Calculated properties

gas-phase reaction Si(CH3)3(OCH3) + SiH3OH → Si(CH3)3(OSiH3) + CH3OH, second reactant: a molecular model of a lone silanol, in its smallest model; surface modeled: silica; ωB97X-D3(BJ); Si-O distance (new bond in the first product) 1.66 Å; Si-O Mayer bond order (new bond in the first product) 1.06; Hirshfeld charge on the Si at the reaction site in the first product 0.46 e; H-O distance (new bond in the second product) 0.96 Å; H-O Mayer bond order (new bond in the second product) 0.98
CH3C(C)C(CH3)CHO* + O* → CH3C(C)C(CH3)CO* + OH* on Ru(10-15); RPBE//rev-vdW-DF2; activation barrier from the separately adsorbed reactants 2.11 eV
clean α-Al2O3(0001), Ta atom (bonded to 5 Cl, and to 3 O of the surface) of intact adsorbed TaCl5, surface coverage 0.73 nm⁻²; r²SCAN on r²SCAN+rVV10 geometries (remark: less sure, as electrons probably drifted into a level that the hole pulls down); Bader charge of Ta (with the core hole, counting its charge) 2.29 e; adsorbate's gain of Bader electrons with the core hole (which overstates the charge transfer) 0.55
pair of neutral Ge and Cd atoms in vacuum, lowest-energy spin-unrestricted solution found; scalar-relativistic PBE0 (remark: the basis may hold a barely bound electron too tightly; unlike r2SCAN's); net number of unpaired spins (0.35 Å apart) 2
ZrCl(NH2) + Cl channel of gas-phase ZrCl2(NH2) dissociation; PBE0-D3(BJ)//ωB97X-D3(BJ) (remark: not checked against measurements; a ground state's spin is unsure); bond dissociation energy at 0 K 5.37 eV
atomic O adsorbed on bare bixbyite Y2O3(111), coverage of 0.52 nm⁻²; r²SCAN+rVV10; shortest bond from adsorbate O to surface Y 2.33 Å; shortest bond from adsorbate O to surface O 1.50 Å
RP-phase Ba3Zr2O7, stress-free, space group Cmcm, the ideal Ruddlesden-Popper cell's axes a ≤ b; LDA (remark: the same calculation in r2SCAN+rVV10 missed its lab check; functionals give different space groups); soft-mode frequency along a 99 cm-1; soft-mode frequency along b 99 cm-1; soft-mode frequency along c 145 cm-1; soft-mode share of the ionic permittivity along a 0.40; soft-mode share of the ionic permittivity along b 0.40; soft-mode share of the ionic permittivity along c 0.40
interstitial H near the interface of SiO2 on Si(110), 0.2 Å into the Si from interface 1, bonded to 1 Si at charge +1, bonded to 1 Si at charge -1; HSE06 (remark: one site in one model; a metastable level; its depth differs with its charge; this method missed its lab check; includes rebonding); mass-weighted displacement ΔQ between the charge states (0/-1) 8.5 amu^½ Å
gaseous N(CH3)3; ωB97X-D3(BJ); dipole moment 0.68 D
gas-phase ion-pair formation e⁻ + NEt3 → CH3CH2N(CH2CH2)CH2CH3⁺ (rearranged) + H⁻ + e⁻, parent molecule: triethylamine; CCSD(T)//ωB97X-D3(BJ) (remark: not checked against measurements); thermochemical threshold energy at 0 K 7.97 eV
NiCp2 adsorbed on Ni/Si-terminated NiSi(010) (axes b < a < c); RPBE//rev-vdW-DF2 (remark: the same calculation in rev-vdW-DF2 missed its lab check); adsorption energy (negative if bound) -0.90 eV; formation energy (against Ni(s), CH4(g) and H2(g)) 13.05 eV
H3SiNMe2 adsorbed on the clean Rh(111) surface, coverage 1.01 per nm², reacted: split into SiC2H6N (on Rh) and 3 × H (on Rh), 3 Si-H bonds opened; r²SCAN+rVV10; net Bader charge on the adsorbate's original atoms 0.65 e; work function change on adsorption -0.95 eV
pair of neutral S and Xe atoms in vacuum, lowest-energy spin-unrestricted solution found; scalar-relativistic r²SCAN; expectation value of S² (0.25 Å apart) 2.03; expectation value of S² (0.3 Å apart) 2.87; expectation value of S² (0.35 Å apart) 2.01; expectation value of S² (0.4 Å apart) 2.01; expectation value of S² (0.45 Å apart) 2.01; expectation value of S² (0.5 Å apart) 2.02
monoclinic Al7ScN8 (#8), As(N) center, chemically ordered alloy, 2a site, 4 Al neighbors, mean bond length 1.94 Å, elemental reservoirs; HSE06 (remark: not checked against measurements); formation energy with Fermi level in mid gap 3.78 eV; most stable charge with Fermi level in mid gap 0.00 e; formation energy with Fermi level at valence band top (charge +2) 1.81 eV; formation energy with Fermi level at valence band top (charge +1) 2.43 eV; formation energy with Fermi level at valence band top (charge 0) 3.78 eV
bare Pt(111), HfCl4 adsorbed on a full inhibitor layer of ethanol (bound by EtOH → C2H5O* + ½ H2; 4.2 per nm²), less one molecule per cell,, 1.67 nm² cell; transition-state theory on rev-vdW-DF2//r²SCAN+rVV10 (remark: not checked against measurements; with estimated vibrations); Arrhenius activation energy of molecular desorption (250 °C) 1.37 eV; log10 of the rate constant of molecular desorption in s⁻¹ (150 °C) 0.8; log10 of the rate constant of molecular desorption in s⁻¹ (250 °C) 4.0; log10 of the rate constant of molecular desorption in s⁻¹ (350 °C) 6.1
the gas-phase reaction AlH(CH3)2 → AlH(CH2) + CH4; PBE0-D3(BJ) (remark: not checked against measurements); reaction enthalpy at 298 K 266.6 kJ/mol; reaction entropy at 298 K and 1 bar 121 J/(mol K)
the reaction H2* + Br* → HBr* + H* on Al-terminated Al3Ta(110); RPBE//rev-vdW-DF2; activation barrier from the separately adsorbed reactants 1.60 eV
aluminium antimonide (AlSb), As(Sb) center, uncharged; PBEsol (partly with r²SCAN force constants) + T-matrix and Boltzmann transport (remark: the same calculation in r2SCAN missed its lab check); lattice thermal conductivity at 300 K (1e17 defects/cm³) 40.7 W/(m K); lattice thermal conductivity at 300 K (1e18 defects/cm³) 40.6 W/(m K); lattice thermal conductivity at 300 K (1e19 defects/cm³) 39.0 W/(m K); lattice thermal conductivity at 300 K (1e20 defects/cm³) 31.0 W/(m K); lattice thermal conductivity at 300 K (1e21 defects/cm³) 15.9 W/(m K)
a single Cl adatom on Mo(110); r²SCAN+rVV10 (remark: this method missed its lab check on barriers); hopping diffusion barrier in the easiest direction 0.222 eV
cubic trinickel silicide (Ni3Si) (#221), antiphase boundary with (001) as its boundary plane, R = 1/2[110]; PBEsol on r²SCAN geometries (remark: the same calculation in r2SCAN missed its lab check); fault energy 627 mJ/m²
In3 cluster adsorbed on the clean (-111) surface of monoclinic HfO2, lowest-energy 3D or upright configuration; r²SCAN+rVV10 (remark: the heaped form may be barely stable, or a saddle); shortest In-In distance within the cluster 2.92 Å; shortest distance to a surface O atom 2.14 Å; net Bader charge on the cluster 0.32 e; net Hirshfeld spin moment on the cluster 0.7 μB; adhesion energy against the free cluster frozen in this shape (positive if bound) 2.04 eV
pristine iridium (111) substrate, Br atom (bonded to 3 Ir of the surface; one of 2 alike) of reacted Br2 (split into 2 × Br (on Ir)), surface coverage 0.98 nm⁻²; r²SCAN ΔSCF on r²SCAN+rVV10 geometries (remark: not checked against measurements; other products may be lower); core-level Br 3d5/2 binding-energy shift (relative to Br bonded to Br in gaseous Br2, after adding the adsorbate-free surface's work function) -2.66 eV; initial-state part of the Br 3d5/2 shift (relative to Br bonded to Br in gaseous Br2, after adding the adsorbate-free surface's work function) 0.98 eV; final-state (screening) part of the Br 3d5/2 shift (relative to Br bonded to Br in gaseous Br2, after adding the adsorbate-free surface's work function) -3.64 eV
oxygen vacancy in amorphous indium–gallium oxide (In:Ga atomic ratio 1:2), simulation cell of 180 atoms, sample ID 2, Fermi level at the conduction band bottom, energies vs. ½O2; r²SCAN (remark: a learned potential made the glass; not checked against measurements; corrected for the glass's own relaxation); lowest formation energy plus long-range migration barrier (charge +2) 3.82 eV
dissociative electron capture by gaseous CH2NH2 to give NH2CH + H⁻, parent molecule: aminomethyl radical; CCSD(T)//ωB97X-D3(BJ) (remark: not checked against measurements); thermochemical threshold energy at 0 K 2.36 eV